{"formula": "hafnium monosilicide", "sg": "Pnma", "case": "(1 0 0) surface plane, outer planes as cut: Hf/Si/Si/Hf at depths of 0.0/0.9/1.5/2.4 Å, axes: 6.9 × 3.8 × 5.2 Å", "xc": "rev-vdW-DF2", "remark": "not checked against measurements", "surface formation energy [J m⁻²]": 2.6}
{"formula": "a free-standing (110) film of 8 cation layers cut from polar orthorhombic (Pca21) Hf0.5Zr0.5O2", "case": "polar axis c, Hf and Zr in alternate planes, with 2 × (O replaced by 2 F) on each face per 37 Å² cell", "xc": "one-shot HSE06 on r²SCAN+rVV10 orbitals and geometries", "remark": "not checked against measurements", "surface formation energy (mean of both faces, relative to the crystal and free HF and H2O at 0 K) [J m⁻²]": -0.5, "ΔE vs. bulk m-phase (P21/c) and free HF and H2O at 0 K [meV per cation]": -87.5, "ΔE_bulk of the parent phase relative to the m-phase (P21/c) [meV per cation]": 66.7, "substitution energy per O replaced with 2 F, relative to the clean slab, with HF as reactant and H2O as by-product (negative if exothermic) [eV]": -2.446, "shift in bulk-based ionization potential from the bare-slab value (averaged over both surfaces) [eV]": 3.49}
{"formula": "a free-standing (210) film of 3 cation layers cut from antipolar orthorhombic (Pbca) ZrO2", "case": "indexed on a 10.1 × 5.3 × 5.1 Å cell, bare", "xc": "PBEsol on r²SCAN+rVV10 geometries", "remark": "not checked against measurements; it may have no barrier to the lower form; only metastable", "surface formation energy (mean of both faces) [J m⁻²]": 1.7, "total energy relative to the bulk m-phase (P21/c) [meV per cation]": 1355.0, "absolute vacuum-level difference between the two surfaces [eV]": 0.24}
{"formula": "a free-standing (101) film of 4 cation layers cut from anatase (I41/amd) TiO2", "case": "2×1 cell, with 2 HCl taken up on each face per 39 Å² cell", "xc": "one-shot HSE06 on r²SCAN+rVV10 orbitals and geometries", "remark": "not checked against measurements", "surface formation energy (mean of both faces, relative to the crystal and free HCl at 0 K) [J m⁻²]": -0.2, "[E(slab + n HCl) − E(bare slab) − n E(HCl)]/n [eV]": -0.993}
{"formula": "Ir", "sg": "Fm-3m", "case": "(465) surface, unreconstructed, vicinal to (111)", "xc": "PBEsol", "remark": "not checked against measurements", "surface formation energy [J m⁻²]": 3.0}
{"formula": "freestanding (-101)-oriented monoclinic HfO2 (P21/c) thin film with a thickness of 12 cation layers", "case": "clean slab", "xc": "r²SCAN on r²SCAN+rVV10 geometries", "remark": "not checked against measurements", "surface formation energy (mean of both faces) [J m⁻²]": 1.6, "total energy relative to the bulk m-phase (P21/c) [meV per cation]": 291.1, "absolute vacuum-level difference between the two surfaces [eV]": 0.00}
{"formula": "nickel monosilicide", "sg": "Pnma", "case": "(0 1 1) surface plane, outer planes as cut: Si2/Ni2/Ni2/Si2 at depths of 0.0/0.8/1.1/1.9 Å, axes: 5.2 × 3.4 × 5.6 Å", "xc": "r²SCAN+rVV10//rev-vdW-DF2", "remark": "not checked against measurements", "surface formation energy [J m⁻²]": 2.0}
{"formula": "a free-standing (10-10) film of 7 cation layers cut from wurtzite (P63mc) AlN", "case": "bare", "xc": "PBEsol on r²SCAN+rVV10 geometries", "remark": "not checked against measurements", "surface formation energy (mean of both faces) [J m⁻²]": 2.4, "energy difference ΔE relative to the bulk P63mc wurtzite polymorph [meV per cation]": 323.6, "absolute vacuum-level difference between the two surfaces [eV]": 0.00}
{"formula": "platinum dialuminide", "sg": "Fm-3m", "case": "(2 1 0) surface plane, outer planes as cut: Al2/Pt/Al2/Pt at depths of 0.0/0.7/1.3/2.0 Å", "xc": "RPBE//rev-vdW-DF2", "remark": "not checked against measurements", "surface formation energy (at mid-range chemical potentials) [J m⁻²]": 1.4}
{"formula": "free-standing (10-10) film of 3 cation layers cut from hexagonal (P-3m1) La2O3", "case": "clean slab, indexed to a 3.9 × 3.9 × 6.1 Å bulk cell", "xc": "LDA on r²SCAN+rVV10 geometries", "remark": "not checked against measurements", "surface formation energy (mean of both faces) [J m⁻²]": 1.6, "energy relative to the bulk hexagonal (P-3m1) phase [meV per cation]": 797.8, "absolute vacuum-level difference between the two surfaces [eV]": 0.01}
{"formula": "nickel monoaluminide", "sg": "Pm-3m", "case": "(5 0 1) surface plane, miscut from aluminum-terminated (100), not reconstructed, second most favorable edge in PBEsol at the middle of the chemical potential range, most undercoordinated atom Al with 6 neighbors, 0.5 Al atoms per period above the bulk-plus-terrace count", "xc": "RPBE on rescaled PBEsol geometries", "remark": "not checked against measurements; may include a rearrangement that the flat terrace's cell can't make", "surface formation energy (chemical potentials midway between the pure elements' limits) [J m⁻²]": 2.0}
{"formula": "a free-standing (100) film of 6 cation layers cut from β (C2/m) Ga2O3", "case": "indexed on a 12.2 × 3.0 × 5.8 Å cell, at +2% biaxial strain, bare", "xc": "PBEsol on r²SCAN+rVV10 geometries", "remark": "not checked against measurements", "surface formation energy (mean of both faces, relative to the equally strained crystal) [J m⁻²]": 0.7, "energy relative to the bulk β (C2/m) phase without strain [meV per cation]": 142.4, "energy of the equally strained crystal that it was cut from relative to the bulk β (C2/m) phase without strain [meV per cation]": 13.6, "absolute vacuum-level difference between the two surfaces [eV]": 0.00}
{"formula": "unsupported monoclinic θ-Al2O3(001) film (C2/m, 6 cation layers)", "case": "indexed using lattice parameters 11.8, 2.9 and 5.6 Å, applied biaxial strain of +2%, nothing adsorbed", "xc": "one-shot HSE06 on r²SCAN+rVV10 orbitals and geometries", "remark": "not checked against measurements", "surface formation energy (mean of both faces, relative to the equally strained crystal) [J m⁻²]": 1.6, "energy relative to the bulk α (corundum, R-3c) phase without strain [meV per cation]": 369.2, "energy of the equally strained crystal that it was cut from relative to the bulk α (corundum, R-3c) phase without strain [meV per cation]": 64.9}
{"formula": "CuAl", "sg": "C2/m", "case": "(1 0 0) surface plane, outer planes as cut: Al/Al/Cu/Cu at depths of 0.0/0.3/1.2/1.3 Å, axes: 12.1 × 4.1 × 6.9 Å", "xc": "RPBE//rev-vdW-DF2", "remark": "not checked against measurements", "surface formation energy (at mid-range chemical potentials) [J m⁻²]": 1.4}
{"formula": "tungsten disilicide", "sg": "I4/mmm", "case": "(2 1 1) surface plane, outer planes as cut: W/Si/Si/W at depths of 0.0/0.5/0.9/1.4 Å, axes: 3.2 × 3.2 × 7.9 Å", "xc": "optB88-vdW//rev-vdW-DF2", "remark": "not checked against measurements", "surface formation energy (at mid-range chemical potentials) [J m⁻²]": 3.1}
{"formula": "copper dialuminide", "sg": "I4/mcm", "case": "(1 0 0) surface plane, outer planes as cut: Al2/Al2/Cu2/Al2 at depths of 0.0/1.1/2.1/3.0 Å, axes: 6.0 × 6.0 × 4.9 Å", "xc": "rev-vdW-DF2", "remark": "not checked against measurements", "surface formation energy (at mid-range chemical potentials) [J m⁻²]": 1.3, "surface formation energy (Al-poor limit) [J m⁻²]": 1.3, "surface formation energy (Al-rich limit) [J m⁻²]": 1.2}
{"formula": "vanadium disilicide", "sg": "P6222", "case": "(11-20) surface plane, outer planes as cut: V2Si2/Si2/VSi2/V2Si4 at depths of 0.0/0.1/1.2/2.3 Å", "xc": "rev-vdW-DF2", "remark": "not checked against measurements", "surface formation energy [J m⁻²]": 2.2}
{"formula": "unsupported ultrathin film of rutile-phase SnO2 (P42/mnm) consisting of 6 cation planes parallel to (100)", "case": "clean slab with optimized in-plane lattice vectors, areas as cleaved", "xc": "one-shot HSE06 on r²SCAN+rVV10 orbitals and geometries", "remark": "not checked against measurements", "surface formation energy (mean of both faces) [J m⁻²]": 1.3, "energy above the bulk P42/mnm rutile phase [meV per cation]": 404.0}
{"formula": "nickel disilicide", "case": "(3 3 1) surface plane, fluorite structure, unreconstructed, terrace ending in a whole Si-Ni-Si layer, vicinal to (111), third lowest-energy edge termination in PBEsol at midway chemical potentials, whose least coordinated atom is Si with 4 neighbours, with 1 more Si atom per period than the crystal and its terraces would have", "xc": "RPBE on rescaled PBEsol geometries", "remark": "not checked against measurements", "surface formation energy (chemical potentials midway between the pure elements' limits) [J m⁻²]": 1.3}
{"formula": "trimolybdenum silicide", "sg": "Pm-3n", "case": "(1 1 0) surface plane, outer planes as cut: Mo2/Mo2/Mo2/Si2 at depths of 0.0/0.9/1.7/2.6 Å", "xc": "optB88-vdW//rev-vdW-DF2", "remark": "not checked against measurements", "surface formation energy (at mid-range chemical potentials) [J m⁻²]": 3.4}
{"formula": "pentatitanium trisilicide", "sg": "P63/mcm", "case": "(10-10) surface plane, outer planes as cut: Si2/Ti2/Ti2/Ti2Si2 at depths of 0.0/0.4/0.9/2.5 Å", "xc": "RPBE//rev-vdW-DF2", "remark": "not checked against measurements", "surface formation energy [J m⁻²]": 2.0}
{"formula": "cobalt disilicide", "case": "(1 1 3) surface plane, fluorite structure, unreconstructed, vicinal to (111), terraces terminated by a complete Si-Co-Si trilayer, third most stable edge termination in PBEsol at mid-range chemical potentials, lowest-coordinated atom 4-fold Co, Si deficit of 1 per period relative to bulk plus terraces", "xc": "PBEsol", "remark": "not checked against measurements", "surface formation energy (chemical potentials midway between the pure elements' limits) [J m⁻²]": 2.6}
{"formula": "free-standing (100)-cut slab of CaF₂-type CeO2 (Fm-3m) containing 6 cation planes", "case": "double-sided H2O adsorption, 3 per side per 29 Å² cell", "xc": "LDA on r²SCAN+rVV10 geometries", "remark": "the same calculation in r2SCAN+rVV10 missed its lab check", "surface formation energy (mean of both faces, relative to the crystal and free H2O at 0 K) [J m⁻²]": -0.7, "[E(slab + n H2O) − E(bare slab) − n E(H2O)]/n [eV]": -1.612}
{"formula": "Mo3Al", "sg": "Pm-3n", "case": "(1 1 0) surface plane, outer planes as cut: Mo2/Mo2/Al2/Mo2 at depths of 0.0/0.9/1.8/2.6 Å", "xc": "r²SCAN+rVV10//rev-vdW-DF2", "remark": "not checked against measurements", "surface formation energy (at mid-range chemical potentials) [J m⁻²]": 4.0}
{"formula": "TiSi", "sg": "Pnma", "case": "(111) surface, outer planes as cut: Si/Si/Ti/Si at depths of 0.0/0.3/1.0/1.1 Å, axes: 6.5 × 3.6 × 5.0 Å", "xc": "RPBE//rev-vdW-DF2", "remark": "not checked against measurements", "surface formation energy (at mid-range chemical potentials) [J m⁻²]": 1.6}
{"formula": "zirconium trialuminide", "sg": "I4/mmm", "case": "(1 0 1) surface plane, outer planes as cut: Al/Zr/Al/Al at depths of 0.0/0.5/1.0/1.5 Å, axes: 4.0 × 4.0 × 17.3 Å", "xc": "optB88-vdW//rev-vdW-DF2", "remark": "not checked against measurements", "surface formation energy (at mid-range chemical potentials) [J m⁻²]": 1.7}
{"formula": "ruthenium aluminide", "sg": "Pm-3m", "case": "(4 4 -1) surface plane, unreconstructed, vicinal to (110), most stable step-edge termination (PBEsol, mid-range chemical potentials), lowest-coordinated atom 7-fold Al, excess of 0.5 Al atoms per period relative to bulk plus terraces", "xc": "LDA on rescaled PBEsol geometries", "remark": "not checked against measurements", "surface formation energy (chemical potentials midway between the pure elements' limits) [J m⁻²]": 2.6}
{"formula": "zirconium disilicide", "sg": "Cmcm", "case": "(1 1 0) surface plane, outer planes as cut: Si/Zr/Zr/Si at depths of 0.0/0.5/1.3/1.8 Å, axes: 3.7 × 14.8 × 3.7 Å", "xc": "optB88-vdW//rev-vdW-DF2", "remark": "not checked against measurements", "surface formation energy (at mid-range chemical potentials) [J m⁻²]": 2.2}